With MACE-MPA-0 (machine-learned potential), we obtain for the (0001) facet of D019 MoCo3 (d_slab = 8.2 Å) a surface energy of 2.51 J/m2. Calculations on the (110) facet of Ga4 Pt1 in Ccce, orthorhombic (d_slab = 10.1 Å) with PET-OMat-S (machine-learned potential) yield a surface energy of 0.62 J/m2. Calculations on the (010) facet of aluminium niobate (AlNbO4) in Pbcn, orthorhombic (d_slab = 5.6 Å) with PBEsol yield a surface energy of 0.81 J/m2. With PBEsol, we obtain for the (001) surface of Hf3CN2 in Immm (4.8 Å film) a surface energy of 3.00 J/m2. With PBEsol, we obtain for the (110) facet of Co1 Ni1 Si2 in Pmm2, orthorhombic (d_slab = 6.5 Å) a surface energy of 1.52 J/m2. With WC, we obtain for the (111) facet of L12 Fe3Pd (d_slab = 4.3 Å) (remark: doubtful: it includes the strain energy of another functional's geometry) a surface energy of 2.15 J/m2. Calculations on the (111) facet of Mg3 Pd1 in Pm-3m, cubic (d_slab = 4.8 Å) with SevenNet-0 (machine-learned potential) yield a surface energy of 0.82 J/m2. With TPSS, we obtain for the (001) facet of t-lanthanum orthoniobate (d_slab = 8.8 Å) (remark: doubtful: it includes the strain energy of another functional's geometry) a surface energy of 0.63 J/m2.